First-principles data

an O vacancy with added NH near the interface of amorphous SiO2 on amorphous InGaZnO4, 5.6 Å into the amorphous SiO2 from interface 1
functional: HISS
remark: one site in one model; a lower state of another sort isn't counted; not checked against measurements
E_bind (>0 = bound) relative to free NH•, charge +2 before and after: 1.30 eV
NH binding energy Eb (free-radical reference, EF at the a-InGaZnO₄ VBM, positive = bound): 1.30 eV
binding energy of NH relative to the free radical (Fermi energy at the centre of the band gap of amorphous InGaZnO₄, positive if favourable): 2.02 eV
binding energy of NH relative to the free radical (Fermi energy at the a-InGaZnO₄ conduction-band minimum, positive if favourable): 5.37 eV

amorphous indium-zinc oxide (1:5 In:Zn), In atom (bonded to 6 O at 2.08 to 2.36 Å), pristine structure from quench run 5
functional: r2SCAN with semicore states
remark: such values missed their lab check, which had only other elements; a learned potential made the glass
¹¹⁵In NQCC (C_Q): 208 MHz

gas-phase ion-pair formation e⁻ + TaCl4(Me-amd) → TaCl4⁺ + Me-amd⁻ + e⁻, Me-amd: N,N'-dimethylacetamidinato
functional: r2SCAN-D4//ωB97X-D3(BJ)
remark: not checked against measurements
thermochemical reaction threshold ΔE(0 K): 9.39 eV

post-reaction adduct of Pt(acetylacetonate)2 + SiH₂I₂ → Pt(acetylacetonate)I + SiH₂IOC(CH₃)(CHC(CH₃)(O)) in the gas phase, singlet; acac: acetylacetonate
functional: ωB97X-D3(BJ)
entropy minus the summed entropies of the isolated reactants, all at 1 bar and 298 K: -186.6 J/(mol K)
Pt···I separation in the additional bonding contact between the reactants: 2.61 Å
MBO of the extra Pt–I bond between the two reactants: 0.61
Pt···Si separation in the additional bonding contact between the reactants: 2.25 Å
MBO of the extra Pt–Si bond between the two reactants: 0.90
Pt···H separation in the additional bonding contact between the reactants: 1.65 Å

bare NiAl(110), C atom (bonded to H, 2 C and Mg; one of 5 alike) of adsorbed MgCp2 (with a ligand detached from its metal), coverage 1.08 per nm²
functional: r2SCAN+rVV10
remark: partly dissociated, with a bond stretched by over 18%
r(C-H): 1.08 Å
length of the shortest carbon–carbon bond: 1.41 Å
longest C–C bond length: 1.42 Å
r(C-Mg): 2.40 Å
height z (z = 0 at the top heavy atom of the adsorbate-free surface): 3.9 Å

amorphous InGaZnO4 (cooled at 3 K/ps), Zn atom (bonded to 4 O; 3.35 Å from the defect) at an O vacancy holding one H (charge -1; as H on metal; the missing O was bonded to 1 In, 1 Ga and 2 Zn; nearest metals Zn at 1.3 Å, Ga at 1.9 Å, Zn at 1.9 Å, In at 2.6 Å and Ga at 3.2 Å)
functional: r2SCAN
remark: not checked against measurements; a learned potential made the glass; it may ionize in a larger cell; metals trap two of the electrons, and in HSE06 such forms are almost never as stable as charge +1; without the cell's charged background, about 0.2 eV higher per unit of positive charge; with the core hole its sign may differ
initial-state Zn 1s core-level shift (CLS) from the mean Zn binding energy in the defect-free film: 0.11 eV
initial-state contribution to the Zn 1s binding energy shift, referenced to the same atom with no defect present: 0.06 eV

4H-SiC [P63mc], S on C's site next to a vacancy of Si, on the hexagonal site of Si and the quasi-cubic site of C, net spin 1 μB at charge +1 and 2 μB at charge 0
functional: HSE06
remark: the spin is unsure; may be a broken-symmetry spin state
(+1/0) defect level above the top of the valence band: 1.33 eV
(+1/0) defect level below the bottom of the conduction band: 1.81 eV

the aqueous cleavage of the Ga-Sb bond of Ga(OH)2(H2O)-SbH2 (a cluster model of GaSb) by HBr, 3 further explicit waters, etchant at 1 mol/L, its parts already together, a path on which the metal first binds the new group
functional: PBE0-D3(BJ)/SMD//B3LYP-D4
remark: this method missed its lab check; the change with temperature is unreliable; the metal has fewer neighbors than in many solids, so may react far more easily than its film; the metal may hold too few waters; ωB97M-V's barriers on metals are below measured ones
base-10 logarithm of the per-bond Eyring rate in s⁻¹ at 80 °C and a pre-associated etchant concentration of 1 mol L⁻¹: -2.1